Computed values

Ru(EtCp)(dmpd) adsorbed on Ru(0001) precovered with 1.3 dmpd per nm², 1.59 nm² cell, dmpd: 2,4-dimethylpentadienyl / optB88-vdW//rev-vdW-DF2 (remark: the same calculation in rev-vdW-DF2 missed its lab check on clean surfaces; it binds differently on the clean surface) / change in adsorption energy relative to the clean surface (positive = weaker binding): 0.13 eV
RhCp(CO)2 adsorbed on Rh(111) precovered with 5.1 O per nm², 1.57 nm² cell / RPBE//rev-vdW-DF2 (remark: the same calculation in rev-vdW-DF2 missed its lab check on clean surfaces; it may split as it lands) / change in adsorption energy relative to the clean surface (positive = weaker binding): 0.65 eV
Ir(EtCp)(chd) adsorbed on Ir(211) precovered with 7.7 O per nm², 1.82 nm² cell, chd: 1,3-cyclohexadiene / optB88-vdW//rev-vdW-DF2 (remark: the same calculation in rev-vdW-DF2 missed its lab check on clean surfaces; it binds differently on the clean surface) / change in adsorption energy relative to the clean surface (positive = weaker binding): 2.66 eV
MoOCl4 on the (110) surface of molybdenum precovered with 23.2 boron atoms per nm², 1.12 nm² cell / rev-vdW-DF2 (remark: this method missed its lab check on clean surfaces; an adsorbed state may be short-lived; it may split as it lands; it binds differently on the clean surface) / change in adsorption energy relative to the clean surface (positive = weaker binding): 4.07 eV